## SrMg3SiN4 in I41/a, Si vacancy, in the growth that favours it most
r2SCAN with HSE06 band edges results
formation energy with Fermi level at valence band top (charge -3): 12.07 eV
formation energy with Fermi level at valence band top (charge -4): 14.62 eV

## Gd2Ni2O5 in P4/mmm
r2SCAN+U results
energy of formation: -2.39 eV per atom

## Ba2Pt3O8 in C2/m, (100) surface, ending in Ba over 3 O
r²SCAN results
remark: The ionisation energy lies outside the usual range, so it may be wrong
surface energy: 0.64 J/m²

## Cr$_{0.75}$Nb$_{0.25}$ in Im$\bar{3}$m, cubic, chemically disordered alloy
r²SCAN results
mean sizes of spin moments in atomic spheres (Cr): 2.46 μB
mean sizes of spin moments in atomic spheres (Nb): 0.50 μB

## scandium(III) oxide in Ia$\bar{3}$, cubic, Ru diffusing interstitially, bixbyite, q = +1, unpaired electrons: 1
r²SCAN results
migration barrier (in all three dimensions): 1.97 eV

## RbTmS$_{2}$ in R$\bar{3}$m, rhombohedral, (0001)-oriented surface, half a plane of Rb termination above S, from the bulk band edges
r2SCAN+rVV10 results
remark: The ionisation energy lies outside the usual range, so it may be wrong; 4f levels left out
ionization potential: 1.69 eV

## filled beta-Mn-type Mo$_{3}$Pd$_{2}$N, V$_\text{Mo}^{0}$, Mo-rich conditions
r²SCAN results
unrelaxed formation energy: 2.59 eV
change of net moment: 0.0 μB

## CdZnSe2 in I-42d, (101) surface, ending in half a plane of Se over Zn
r2SCAN+rVV10 results
filled surface states above valence top: 0.80 eV
tensile surface stress averaged over directions: 0.2 N/m

## eta-carbide-type Ti$_{4}$Ir$_{2}$O, (100)-oriented surface, Ti termination above 2 Ir and, on the other side, 4 Ti termination above Ti
r²SCAN results
mean surface energy: 2.36 J/m²
mean tensile surface stress averaged over directions: 1.6 N/m

## Mg$_{2}$Au$_{3}$Zn in P4/mmm, tetragonal, (001)-oriented surface, Au termination above Mg, Au and Mg
r²SCAN results
work function: 4.68 eV

## AmS2Br2 in C2/m
r2SCAN+rVV10 results
net moment: 0.00 μB per atom

## HoMoB$_{4}$ in Pbam, orthorhombic, C$_\text{B}$, Wyckoff position 4h (0.11, 0.55, 0.5)
r2SCAN with HSE06 band edges results
remark: further charges may be stable; 4f levels left out
transition level above valence band (+1/0): 0.50 eV
transition level below conduction band (+1/0): 0.01 eV

## gallium mononitride in P6$_{3}$mc, hexagonal, Al diffusing interstitially, wurtzite, q = +3
HSE results
migration barrier (within the (0 0 1) plane): 1.25 eV

## CuAu-ordered InAlAs$_{2}$, (100)-oriented surface, InAs termination above AlAs, from the bulk band edges
r2SCAN+rVV10 results
electron affinity: 3.99 eV

## spinel zinc aluminum sulfide, N$_\text{S}$
r2SCAN with HSE06 band edges results
remark: further charges may be stable
zero phonon line (electron capture at charge 0): 2.74 eV

## BaNiGe in Pnma, orthorhombic, (001)-oriented surface, Ba termination above Ge
r²SCAN results
work function: 2.20 eV

## SrCeI$_{4}$ in C2/c, monoclinic, (11$\bar{1}$)-oriented surface, half a plane of I termination above I
r²SCAN results
outer atoms move out from slab middle (I): -0.01 Å

## Cd$_{2}$SeS in P$\bar{4}$m2, tetragonal, V$_\text{S}$
DD-RSH-CAM results
transition level above valence band (+2/0): 1.62 eV
transition level below conduction band (+2/0): 0.65 eV

## Na$_{2}$PdO$_{2}$ in Immm, orthorhombic, Na$_\text{i}$
r2SCAN with HSE06 band edges results
remark: further charges may be stable
transition level above valence band (+1/0): 2.14 eV
transition level below conduction band (+1/0): 0.97 eV

## RbSO2F in P21/m, (001) surface, ending in 2 O over Rb
r²SCAN results
surface energy: 0.13 J/m²

## CaB2N2H10 in C2
r2SCAN+rVV10 results
exfoliation energy: 17.5 meV/Å²
exfoliation energy: 22 meV/atom
layer ionisation energy: 5.54 eV
layer electron affinity: 1.08 eV

## Ag$_{2}$SiTe$_{3}$ in Cc, monoclinic, V$_\text{Si}$, optimal growth conditions for forming the defect
r2SCAN+rVV10 with HSE06 band edges results
formation energy with Fermi level at valence band top (charge +2): 1.36 eV
formation energy with Fermi level at valence band top (charge +1): 1.39 eV
formation energy with Fermi level at valence band top (charge 0): 1.23 eV
formation energy with Fermi level at valence band top (charge -1): 1.58 eV
formation energy with Fermi level at valence band top (charge -2): 2.06 eV
formation energy with Fermi level at valence band top (charge -3): 3.34 eV

## InCrTe$_{4}$ in C2/m, monoclinic
r2SCAN+rVV10 results
energy of formation: -0.27 eV per atom

## thallous formate in Pnna, orthorhombic, V$_\text{H}$
r2SCAN with HSE06 band edges results
unpaired electrons (charge +1): 0.00
unpaired electrons (charge 0): 1
unpaired electrons (charge -1): 0.00